Formula & System & Method & Remark & Reverse E_a relative to isolated adsorbed products [eV] & Transition-state destabilization relative to the clean surface, both energies referenced to the gas (positive = less stable) [eV] \\
\hline
decomposition of surface-bound NH3 to surface-bound NH2 and H on Mo(110) with 7.1 coadsorbed NH per nm² & cell cross-section 1.12 nm^2 & r2SCAN+rVV10//rev-vdW-DF2 & the same calculation in rev-vdW-DF2 missed its lab check on clean surfaces' barriers; the layer has a lower arrangement that the search missed; counts from the reactant's rearranged layer; the search may have missed a lower arrangement of the layer & 1.58 & 0.29 \\